DFT results

BeO (P42/mnm, #136), conduction-band electrons / PBEsol on HSE06 bands / μ_drift (∥ a, 300 K) 410 cm²/(V s) / drift mobility along the c axis at 300 K 510 cm²/(V s)
KHC4O4Cl2 (P1, #1) / r2SCAN (remark: signs depend on the cell's orientation) / piezoelectric matrix element e21 (stress-charge form) 0.04 C/m2 / piezoelectric matrix element e22 (stress-charge form) 0.03 C/m2 / piezoelectric matrix element e23 (stress-charge form) 0.07 C/m2 / piezoelectric matrix element e24 (stress-charge form) -0.01 C/m2 / piezoelectric matrix element e25 (stress-charge form) -0.02 C/m2 / piezoelectric matrix element e26 (stress-charge form) 0.03 C/m2